DFT results

amorphous SiO<sub>2</sub> film surface with an areal OH density of 4.1/nm², dichlorobis(cyclopentadienyl)hafnium adsorbed on a full inhibitor layer of (dimethylamino)trimethylsilane (bound by SiMe3(NMe2) + H* → SiC3H9* + C2H7N; 2.8 per nm²), surface cell area 1.45 nm² by transition-state theory on rev-vdW-DF2//r2SCAN+rVV10 (remark: not checked against measurements; one patch of a glass that a learned potential made; the slab has a lower form; with estimated vibrations) -> log10 of the molecular desorption rate constant in s⁻¹ at 150 °C 12.4